Within HSE06, MoO<sub>3</sub> (space group Pnma) is found to have a formation energy of -1.85 eV/atom. Experiment gives it a formation enthalpy of -180.3 kcal/mol, or -1.955 eV/atom (orthorhombic MoO3 type, 298 K).

CuInSi<sub>2</sub>O<sub>6</sub> (space group C2/c) was studied in r2SCAN, where its formation energy equals -2.28 eV/atom.